{"compound": "clean (110) surface of tungsten", "system": "tetrakis(dimethylamido)hafnium adsorbed on a full inhibitor layer of (3-aminopropyl)triethoxysilane (bound by APTES → SiC7H18NO2* + C2H5O*; 1.3 per nm²), at a gas pressure of 10 Pa, in a 1.48 nm² simulation cell", "method": "transition-state theory on r2SCAN+rVV10", "remark": "not checked against measurements; the reference layer relaxed to a lower form; with estimated vibrations", "log10 of the equilibrium fractional coverage by the intact molecule, ignoring reactions (250 °C)": -9.2}
{"compound": "amorphous HfO2 with 6.7 OH per nm²", "system": "tetrakis(dimethylamido)hafnium adsorbed on a full inhibitor layer of butyltrihydroxysilane (bound by Si(nBu)(OH)3 + OH* → SiC4H11O3* + H2O; 4.2 per nm²), less one molecule per cell,, 1.19 nm² cell, gas at 10 Pa", "method": "transition-state theory on r2SCAN+rVV10", "remark": "not checked against measurements; one patch of a glass that a learned potential made; the reference layer relaxed to a lower form; with estimated vibrations", "log10 of the equilibrium fractional coverage by the intact molecule, ignoring reactions (250 °C)": -6.6}
{"compound": "clean (111) surface of copper", "system": "(2,4-dimethylpentadienyl)(ethylcyclopentadienyl)ruthenium adsorbed on a full inhibitor layer of aniline (bound by aniline → C6H6N* + ½ H2; 5.4 per nm²), at a gas pressure of 10 Pa, in a 1.48 nm² simulation cell", "method": "transition-state theory on rev-vdW-DF2//r2SCAN+rVV10", "remark": "not checked against measurements; with estimated vibrations", "log10 of the equilibrium fractional coverage by the intact molecule, ignoring reactions (250 °C)": -11.5}
{"compound": "a-SiO2 with a surface OH coverage of 4.1 per nm²", "system": "(ethylcyclopentadienyl)(pyrrolyl)ruthenium adsorbed on a full inhibitor layer of (dimethylamino)trimethylsilane (bound by SiMe3(NMe2) + H* → SiC3H9* + C2H7N; 2.8 per nm²), less one molecule per cell,, at a gas pressure of 10 Pa, in a 1.45 nm² simulation cell", "method": "transition-state theory on HSE06-D3(BJ)//r2SCAN+rVV10", "remark": "not checked against measurements; one patch of a glass that a learned potential made; the slab has a lower form; with estimated vibrations", "log10 of the equilibrium fractional coverage by the intact molecule, ignoring reactions (250 °C)": -7.3}